Simulation summary

r2SCAN run on Ti2AlSb3 (space group P-4m2) finished: ΔEf = -0.4 eV atom⁻¹
r2SCAN+rVV10 run on ZrTeI (space group Pmmn) finished: ΔEf = -1.1 eV atom⁻¹
r2SCAN+rVV10 run on Y2Ni2In (space group Cmmm) finished: ΔEf = -0.5 eV atom⁻¹
r2SCAN run on KNaSO4 (space group P3) finished: ΔEf = -2.0 eV atom⁻¹
r2SCAN run on SrRhPb3 (space group I4mm) finished: ΔEf = -0.4 eV atom⁻¹
r2SCAN+rVV10 run on Ti2C (space group R-3m) finished: ΔEf = -0.7 eV atom⁻¹
r2SCAN run on GaGeP (space group P3m1) finished: ΔEf = -0.3 eV atom⁻¹
r2SCAN run on NiS (space group R3m) finished: ΔEf = -0.3 eV atom⁻¹ [observed: formation enthalpy = -82 kJ/mol, or -0.425 eV/atom (millerite, 298.15 K)]
r2SCAN run on Rh2Be (space group I4/mmm) finished: ΔEf = -0.4 eV atom⁻¹
r2SCAN+U run on Li2Ni2CoO5 (space group C2/m) finished: ΔEf = -1.5 eV atom⁻¹
r2SCAN+rVV10 run on TaSeS3 (space group P-1) finished: ΔEf = -0.7 eV atom⁻¹
r2SCAN run on Lu2Rh3Cd (space group P4/mmm) finished: ΔEf = -0.8 eV atom⁻¹